ordered Si0.5Ge0.5 (F-43m), Si primary knock-on atom (PKA), single 18.8 eV recoil event, 4 Ge nearest neighbours, 144-atom supercell at 0 K, initial velocity ~3° from [100] and 53° from the vector to one of those neighbours, aimed to miss the Ge atom 4.2 Å ahead by 1.8 Å by r2SCAN molecular dynamics -> number of germanium vacancies remaining 0.00, number of silicon vacancies remaining 1, final N_int + N_off-site + N_antisite 2, like-atom replacement count 1, final PKA displacement 5.4 Å